First-principles data

GaAl3N4 (Cmcm) was studied in derived from a search for surface states (r2SCAN), where its surface-to-bulk band gap ratio (semilocal DFT) equals 87 %.
cubic perovskite BaCrO3 was studied in r²SCAN, where its volume per atom equals 12.0 Å³ per atom.
The (0001) surface of AlB2-type ScB2 (P6/mmm) was studied in r²SCAN, where its work function φ equals 3.26 eV. When ScB2 (P6/mmm) is measured, the work function is 2.9 eV (298 K).
Within r2SCAN+rVV10, LiGdHg14Be4Se20 (P1) (remark: the magnetic order is undecided) is found to have a net spin moment of 0.17 Bohr magnetons per atom.
Within HSE06, iron sesquioxide (Pbcn) is found to have a calculated electronic band gap of 4.20 eV. Measurements on Fe2O3 (hematite, R-3c) find a band gap of 2.3 eV (298 K, n-type).
In2AlAs3 (Pmn21) was studied in G0W0 from r2SCAN (with r2SCAN's spin-orbit coupling added), where its calculated minimum direct band gap (G0W0+SOC) equals 1.05 eV and its calculated difference between the direct and fundamental band gaps (G0W0+SOC) equals 0.00 eV.
Within r2SCAN+rVV10, Pb2InTe2I (Cmcm) is found to have a mass per unit volume of 7.30 g/cm3 and a cohesive energy (E_coh) of 3.01 eV per atom.
Within r2SCAN+rVV10, Mg8Hg7TcSe8S8 (R3m) is found to have a maximum local magnetic moment of 3.12 μ_B, a magnetization of 0.00 T and an energy by which FM order is favored over the best competing order of -41 meV per magnetic atom.
LaTi2Bi2O2 (P4/nmm) was studied in r2SCAN+rVV10, where its volume per atom equals 20.8 Å³ per atom.
Within r2SCANh, Cu4Mg8Al3GeSe16 (Cm) is found to have a volume per atom of 24.2 Å³ per atom.
Within r2SCAN+rVV10, the (107) facet of Nb2MoAu2 (I4/mmm) is found to have a surface energy γ of 2.51 J/m2.
Ba9Sc2Hf6O23F2 (I4/mmm) was studied in r²SCAN, where its formation energy equals -3.64 eV per atom.
Within r²SCAN, SbClF2 (Ama2) is found to have a net spin moment of 0.00 Bohr magnetons per atom.
Within HSE06, stannite CuZn2InS4 is found to have a calculated E_g (direct) of 2.06 eV, a calculated band gap including spin-orbit coupling of 2.05 eV, a mass per unit volume of 4.38 g/cm3 and an energy relative to the most stable decomposition products of 3 meV atom⁻¹.
Within r²SCAN, Ba7Ge2S6 (Imm2) is found to have a net spin moment of 0.00 Bohr magnetons per atom.
Zn2Sn3Ta2O13 (P-1) was studied in r²SCAN, where its volume per atom equals 11.8 Å³ per atom.